First-principles data

When SrGe2VO6 in Pbcn is calculated with r²SCAN+U, the mean atomic volume is 12.7 Å³/atom.